HfZr3N2 (space group P-3m1) | r²SCAN | bulk resistivity times mean free path along the axis where the product is largest: 18.3 ×10⁻¹⁶ Ω m² | transport spin polarisation: 5 %
Y$_2$Ag$_2$Sn$_3$ (space group Cmcm) | r²SCAN | bulk resistivity times mean free path along the axis where the product is largest: 79.7 ×10⁻¹⁶ Ω m²
Ag$_3$ZnGaAl (space group P2$_1$/m) | r²SCAN | bulk resistivity times mean free path along the axis where the product is largest: 16.5 ×10⁻¹⁶ Ω m²
LiMn$_5$Br$_{12}$ (space group C2/m) | r2SCAN+U+rVV10 | bulk resistivity times mean free path along the axis where the product is largest: 534 ×10⁻¹⁶ Ω m² | transport spin polarisation: 100 %